Simulation summary

Task: estimate the HSE06 result for As2 Ga6 N1 P1 Sb2 [Pm] (remark: doubtful: it includes the strain energy of another functional's geometry).
Answer: mixing energy relative to Ga6NP3As2 and Ga6NSb3As2 in the Pm structure 32.15 meV atom⁻¹

Q: What does PBEsol give for Ga6NSbP2As2 [Pm] (remark: doubtful: the cell and its end members may not have kept one structure)?
A: The mixing energy relative to Ga6NP3As2 and Ga6NSb3As2 in the Pm structure is 19.60 meV atom⁻¹.